First-principles data

| crystal | symmetry | case | functional | remark | result |
|---|---|---|---|---|---|
| CsTmS2 | R-3m | T = 600 K | r2SCAN+rVV10 | - | phonon thermal conductivity 1.9 W/(m·K); lattice thermal conductivity κl in the absence of isotopic disorder 1.9 W/(m·K); polycrystalline lattice thermal conductivity (100 nm grain size) 1.5 W/(m·K); lattice thermal diffusivity (D_lat) 1.3 mm²/s; isochoric volumetric heat capacity 1.48 MJ/(m³ K); anharmonic linewidth/frequency (heat-capacity-weighted, %) 3.9 |
| BaZr(BO3)2 (barium zirconium borate) | R-3 | barium 3d5/2 core state | HSE06 | - | core-electron binding energy (CEBE) measured from the VB top 773.64 eV |
| HgCdTe2 | P-4m2 | - | HSE06 | - | ε_inf 9.17; index of refraction 3.03; birefringence 0.025; below-bandgap Fresnel reflectance 0.253; electronic polarisability 24.2 Å³ per formula unit |
| Cu2InAlTe4 | I-42m | - | r2SCAN+rVV10 and r2SCAN | - | vibrational frequency with the highest IR intensity 289 1/cm; intensity of the strongest IR band 530 km/mol; sum of IR intensities 1149 km/mol; maximum polar-mode LO frequency ωLO 339 1/cm |
| Ba3P4 | Fdd2 | - | r2SCAN+rVV10 and r2SCAN | signs depend on the cell's orientation | piezoelectric constant e15 -0.03 C m⁻²; piezoelectric constant e24 0.00 C m⁻²; piezoelectric constant e31 0.15 C m⁻²; piezoelectric constant e32 0.07 C m⁻²; piezoelectric constant e33 0.17 C m⁻² |
| InRhO3 perovskite | - | - | r2SCAN + SOC | The undoped crystal's own electrons and holes change the coefficient by 10 μV/K or more up to 10¹⁹ per cm³ at 900 K, and the second set's often at heavier doping and lower temperature too. Those values, of which some even have their sign reversed, hang on the gap, and on giving electrons and holes the same relaxation time. r2SCAN usually makes a gap too narrow. HSE06 gives these bands a gap of 2.17 eV | electrical conductivity per relaxation time σ/τ of the undoped material at 600 K 0.0011 ×10¹⁸ per Ω m s; electrical conductivity per relaxation time σ/τ of the undoped material at 900 K 0.048 ×10¹⁸ per Ω m s |
| GaTe (gallium telluride) | R-3m | - | r2SCAN+rVV10 and r2SCAN | - | average LO phonon energy 25 meV |
| Ba2AlGeP | P2_1/m | - | r2SCAN+rVV10 | without LO-TO splitting | ω_max(Γ) 453 1/cm |
| SrVTeO6 | P312 | - | r2SCAN | - | upper limit of the phonon spectrum 724 1/cm; zone-center wavenumber νLO of the highest longitudinal mode 718 1/cm; arithmetic mean of the phonon frequencies 372 1/cm; equivalent Debye temperature for the first phonon frequency moment 713 K; widest phononic band gap 21 1/cm; zero-point vibrational energy (ZPVE) 69.1 meV atom⁻¹ |
| Lu5Y3O12 | I2_12_12_1 | - | r2SCAN | signs depend on the cell's orientation | ionic Pockels coefficient r41 -0.10 pm/V; ionic Pockels coefficient r63 -0.04 pm/V; ionic Pockels coefficient r52 -0.03 pm/V |
| Sn3(P2O7)2 | P2_1/c | - | r2SCAN | - | specific heat capacity at constant volume cV (T = 298 K) 0.488 J g⁻¹ K⁻¹ |
| Zr2Be17 | R-3m | holes | r2SCAN + SOC | The undoped crystal's own electrons and holes change the coefficient by 10 μV/K or more up to 10²¹ per cm³ at 300 K, up to 10²¹ at 600 K and up to 10²¹ at 900 K, and the second set's often at heavier doping and lower temperature too. Those values hang on the overlap, and on giving electrons and holes the same relaxation time | Seebeck coefficient at 900 K and a carrier concentration of 1e+18 cm⁻³ 5 μV/K; Seebeck coefficient at 900 K and a carrier concentration of 1e+19 cm⁻³ 5 μV/K; Seebeck coefficient at 900 K and a carrier concentration of 1e+20 cm⁻³ 5 μV/K; Seebeck coefficient at 900 K and a carrier concentration of 1e+21 cm⁻³ 6 μV/K |